Computed values

Pd$_{2}$Te$_{3}$ (#166) by rev-vdW-DF2 (remark: doubtful) → density of states within about 0.2 eV of the Fermi energy 0.416 states/eV per atom
Ba$_{7}$Sc$_{3}$N$_{2}$ (#139) by DFT (PBEsol) → density of states within about 0.4 eV of the Fermi energy 1.580 states/eV per atom